Computed values

According to RPBE//rev-vdW-DF2, the reaction AlH3(N(CH3)3)* → AlH3* + N(CH3)3* on Mo(110) precovered with 2.9 (CH3)3CN per nm² (1.75 nm² cell) (remark: only an estimate, as no saddle converged) has an ETS relative to the gas-phase reactant of 0.18 eV.
According to optB88-vdW//rev-vdW-DF2, the reaction chd* → cyclo[CH2CHCHCHCHCH]* + H* on Rh(111) precovered with 1.9 (MeCp) per nm² (1.57 nm² cell, chd: 1,3-cyclohexadiene) (remark: the same calculation in rev-vdW-DF2 missed its lab check on clean surfaces' barriers; any barrier to entering the layer is left out; the saddle is mainly another motion than the bond's breaking) has an ETS relative to the gas-phase reactant of -1.70 eV.